1. amorphous SiO2 with 4.1 OH per nm², bis(ethylbenzene)molybdenum adsorbed on a full inhibitor layer of (dimethylamino)trimethylsilane (bound by SiMe3(NMe2) + H* → SiC3H9* + C2H7N; 2.8 per nm²), 1.45 nm² cell: rev-vdW-DF2//r²SCAN+rVV10 (remark: not checked against measurements; one patch of a glass that a learned potential made; the slab has a lower form) non-dissociative adsorption energy (negative if bound) -0.61 eV